| Formula | Symmetry | System | Method | Surface energy [J/m²] |
|---|---|---|---|---|
| (100)-oriented IrPdGe surface | #129 | 9.6 Å film | DFT-PBEsol | 1.60 |